When an O vacancy with added 2 H near the interface of amorphous HfO2 on monolayer WSe2 (in the amorphous HfO<sub>2</sub>, 2.0 Å away from interface 1) is calculated with HSE06+D3(BJ) (remark: one site in one model; one charge is only metastable; this method missed its lab check), the transition level above valence band of monolayer WSe2 (+2/+1) is 2.41 eV and the transition level above valence band of monolayer WSe2 (+1/0) is -0.17 eV.